First-principles data

InPd6Mn (Cmmm) was studied in MACE-MPA-0 (machine-learned potential), where its polycrystalline shear modulus in the Voigt-Reuss-Hill approximation equals 48.49 GPa, its Young's modulus (Voigt–Reuss–Hill average) equals 130.1 GPa, its highest Γ-point phonon frequency of the simulation cell equals 199.8 1/cm, its energy per atom referenced to the I4mm atomic arrangement equals -0.540 meV per atom, its isotropic Poisson ratio (VRH) equals 0.342 and its aggregate compressional wave velocity VP equals 4.377 km/s. BiAgSrBa (F-43m) was studied in AM05, where its polycrystalline shear modulus in the Voigt-Reuss-Hill approximation equals 21.16 GPa, its Young's modulus (Voigt–Reuss–Hill average) equals 52.34 GPa, its C11 equals 63.84 GPa, its C12 equals 17.77 GPa, its C44 equals 20.00 GPa and its isotropic Poisson ratio (VRH) equals 0.237. Within PBEsol, Ag2CdSnSe3Te (Cm) is found to have a polycrystalline shear modulus in the Voigt-Reuss-Hill approximation of 13.36 GPa, a Young's modulus (Voigt–Reuss–Hill average) of 36.81 GPa, an isotropic Poisson ratio (VRH) of 0.377, an aggregate compressional wave velocity VP of 3.391 km/s, an aggregate shear-wave velocity VS of 1.505 km/s and a ΘD (elastic) of 165.4 K. In6Al2O (Fm-3m) (on the lattice of Sc6Al2O) was studied in r2SCAN, where its polycrystalline shear modulus in the Voigt-Reuss-Hill approximation equals 17.62 GPa, its Young's modulus (Voigt–Reuss–Hill average) equals 50.03 GPa, its C11 equals 121.8 GPa, its C12 equals 94.26 GPa, its C44 equals 20.80 GPa and its isotropic Poisson ratio (VRH) equals 0.419. Within MACE-MPA-0 (machine-learned potential), CdGeO3 (R-3c) is found to have a polycrystalline shear modulus in the Voigt-Reuss-Hill approximation of 78.91 GPa, a Young's modulus (Voigt–Reuss–Hill average) of 206.1 GPa, an isotropic Poisson ratio (VRH) of 0.306, an aggregate compressional wave velocity VP of 6.267 km/s, an aggregate shear-wave velocity VS of 3.312 km/s and a ΘD (elastic) of 499.3 K. Measurements on CdGeO3 (garnet) find a longitudinal speed of sound of 5.77 km/s (polycrystal, sample density 6.50 g/cm3) and a transverse speed of sound of 2.95 km/s (polycrystal, sample density 6.50 g/cm3). Within SevenNet-0 (machine-learned potential), MgRhF6 (P3) is found to have a polycrystalline shear modulus in the Voigt-Reuss-Hill approximation of 20.53 GPa, a Young's modulus (Voigt–Reuss–Hill average) of 46.40 GPa, a highest Γ-point phonon frequency of the simulation cell of 621.9 1/cm, an energy per atom referenced to the R-3 atomic arrangement of 55.39 meV per atom, an isotropic Poisson ratio (VRH) of 0.130 and an aggregate compressional wave velocity VP of 3.632 km/s. Al6PtNi3Ru2 (P4/mmm) was studied in PET-OMat-S (machine-learned potential), where its polycrystalline shear modulus in the Voigt-Reuss-Hill approximation equals 81.82 GPa, its Young's modulus (Voigt–Reuss–Hill average) equals 211.7 GPa, its C11 equals 235.7 GPa, its C12 equals 137.1 GPa, its C13 equals 130.1 GPa and its C33 equals 272.4 GPa. Within GAM, ZnCd5S4Te2 (P3m1) is found to have a polycrystalline shear modulus in the Voigt-Reuss-Hill approximation of 13.60 GPa, a Young's modulus (Voigt–Reuss–Hill average) of 36.63 GPa, a C11 of 55.94 GPa, a C12 of 33.44 GPa, a C13 of 26.95 GPa and a C33 of 74.07 GPa.